Computed values

Mo₄RuNb₂ in R3m, No. 160 | r2SCAN | density 9.981 g/cm^3 | ⟨dNN⟩ 2.731 angstrom | lattice parameter a 4.478 angstrom | unit-cell edge length c 19.28 angstrom | ⟨dNN⟩ (Ru site, 8-fold coordination) 2.753 angstrom
AgAuMg₆ in I4/mmm, No. 139 | r2SCAN | density 4.719 g/cm^3 | ⟨dNN⟩ 2.896 angstrom | lattice parameter a 4.797 angstrom | unit-cell edge length c 13.78 angstrom | ⟨dNN⟩ (Au site, 8-fold coordination) 2.836 angstrom
HfZr2Se6 in R-3 | r²SCAN+D3(BJ) | density 6.059 g/cm^3 | ⟨dNN⟩ 2.672 angstrom | lattice parameter a 6.536 angstrom | unit-cell edge length c 18.55 angstrom | mean separation ⟨d⟩ between zirconium and its 6 closest neighbors 2.689 angstrom
PbMg3TeSSe2 in Cm | r2SCAN | density 4.269 g/cm^3 | ⟨dNN⟩ 2.595 angstrom | lattice parameter a 8.426 angstrom | lattice parameter b 8.855 angstrom | unit-cell edge length c 6.284 angstrom | β angle of the conventional unit cell 97.28 degrees
ZnRhY in Cmcm, No. 63 | r2SCAN | density 7.592 g/cm^3 | ⟨dNN⟩ 2.708 angstrom | lattice parameter a 4.118 angstrom | lattice parameter b 9.806 angstrom | unit-cell edge length c 5.572 angstrom | ⟨dNN⟩ (Rh site, 11-fold coordination) 2.882 angstrom
Sn₄GaZnMn₆ in P6/mmm, No. 191 | PBEsol | density 7.522 g/cm^3 | ⟨dNN⟩ 2.623 angstrom | lattice parameter a 5.196 angstrom | unit-cell edge length c 8.871 angstrom | ⟨dNN⟩ (Mn site, 10-fold coordination) 2.630 angstrom
GaMg₂Zr in I4/mmm, No. 139 | r2SCAN | density 4.245 g/cm^3 | ⟨dNN⟩ 2.854 angstrom | lattice parameter a 4.036 angstrom | unit-cell edge length c 10.06 angstrom | ⟨dNN⟩ (Mg site, 12-fold coordination) 3.101 angstrom
Sc3Pt2Ga in P4/mmm | r2SCAN | density 9.150 g/cm^3 | ⟨dNN⟩ 2.842 angstrom | lattice parameter a 3.361 angstrom | unit-cell edge length c 9.555 angstrom | ⟨dNN⟩ (Ga site, 14-fold coordination) 3.067 angstrom
SnPb₄STe₄ in R3̄m, No. 166 | PBEsol | density 7.916 g/cm^3 | ⟨dNN⟩ 3.121 angstrom | lattice parameter a 4.456 angstrom | unit-cell edge length c 54.54 angstrom | ⟨dNN⟩ (Sn site, 6-fold coordination) 3.139 angstrom
In₃AlCuAg in I2₁2₁2₁, No. 24 | r2SCAN | density 7.147 g/cm^3 | ⟨dNN⟩ 2.673 angstrom | lattice parameter a 6.245 angstrom | lattice parameter b 6.249 angstrom | unit-cell edge length c 12.93 angstrom | mean separation ⟨d⟩ between indium and its 10 closest neighbors 2.999 angstrom
HgBe₄S₅ in R3m, No. 160 | r2SCAN | density 4.034 g/cm^3 | ⟨dNN⟩ 2.129 angstrom | lattice parameter a 3.548 angstrom | unit-cell edge length c 44.95 angstrom | ⟨dNN⟩ (Be site, 4-fold coordination) 2.141 angstrom
BaMg₂SbBi in P3m1, No. 156 | r2SCAN | density 5.146 g/cm^3 | ⟨dNN⟩ 3.041 angstrom | lattice parameter a 4.832 angstrom | unit-cell edge length c 8.246 angstrom | ⟨dNN⟩ (Ba site, 6-fold coordination) 3.557 angstrom